{"formula": "Al4MnAs2P2Se", "sg": "Imm2, orthorhombic", "xc": "HSE06 hybrid DFT", "computed band gap [eV]": 2.16}
{"formula": "thallium bismuth ditelluride", "sg": "R3m, rhombohedral", "case": "temperature: 300, bands: hse06, carriers: holes, doping: 19", "xc": "strained cells' levels (r2SCAN, without spin-orbit coupling)", "valence-band deformation potential [eV]": 5.2}
{"formula": "lanthanum orthoarsenate", "sg": "I41/amd, tetragonal", "lab value": "LaAsO4 (P21/c): formation enthalpy = -2.6894 eV/atom (298 K)", "xc": "r2SCAN meta-GGA", "formation energy per atom [eV/atom]": -2.59}
{"formula": "CdSnO3", "sg": "Pnma", "case": "temperature: 300, bands: hse06, carriers: electrons, doping: 19", "xc": "perturbation theory (r2SCAN)", "high-frequency dielectric constant used as input to AMSET": 4.6}
{"formula": "SrCaNb2O6", "sg": "Pmn21", "xc": "r2SCAN meta-GGA", "average volume per atom [Å^3/atom]": 12.7}
{"formula": "zinc germanium diarsenide", "sg": "P-4m2, tetragonal", "lab value": "ZnGeAs2 (I-42d): formation enthalpy = -73.2 kJ/mol, or -0.19 eV/atom", "xc": "r2SCAN+rVV10", "formation energy per atom [eV/atom]": -0.19}
{"formula": "LiCo4AlO8", "sg": "F-43m", "case": "temperature: 300", "xc": "HSE06 hybrid DFT", "c-axis lattice thermal conductivity at 300 K from the Boltzmann transport equation with HSE06 [W m⁻¹ K⁻¹]": 77.49}
{"formula": "Co2VTiMgSb3", "sg": "P3m1, trigonal", "case": "temperature: 300", "xc": "Boltzmann equation in PET-MAD, on a structure that the potential relaxed and DFT didn't", "MLIP-BTE ⟨κ_lat⟩ at 300 K [W m⁻¹ K⁻¹]": 2.86, "κph at 300 K along the most thermally conductive direction, from the BTE using a machine learning potential (MLP) [W m⁻¹ K⁻¹]": 3.30, "smallest eigenvalue of κ_lat (ML potential, phonon BTE, T = 300 K) [W m⁻¹ K⁻¹]": 1.98, "MLIP-based Boltzmann-transport lattice thermal conductivity anisotropy (highest/lowest direction) at 300 K": 1.67, "isotopically pure mean κL at 300 K (MLIP, BTE) [W m⁻¹ K⁻¹]": 2.88, "average phonon broadening relative to mode frequency at 300 K from the BTE with a machine-learning force field [%]": 1.74}
{"formula": "brannerite-type MgV2O6", "sg": "C2/m", "xc": "r2SCAN meta-GGA", "density [g/cm^3]": 3.65, "energy relative to competing phases [meV atom⁻¹]": 13, "cohesive energy (E_coh) [eV/atom]": 5.78}
{"formula": "Ac2Ti2O7", "sg": "Cmc21", "xc": "Meep, on r2SCAN with the gap of HSE06", "WGP extinction ratio at 193 nm [dB]": 47.7, "wire-grid transmission for the passed polarisation at 193 nm [%]": 27}
{"formula": "SnICl", "sg": "Pnma, orthorhombic", "xc": "HSE06 hybrid DFT", "computed band gap [eV]": 3.11}
{"formula": "Co4Be3Si (cobalt beryllium silicide)", "sg": "Im-3m, cubic", "case": "spin-orbit: if heavy", "xc": "phonons alone in r2SCAN, at 300 K", "resistivity due to electron-phonon scattering at 300 K [micro-ohm cm]": 4.00, "r2SCAN electron mean free path at 300 K, including any spin-orbit correction [nm]": 24.4}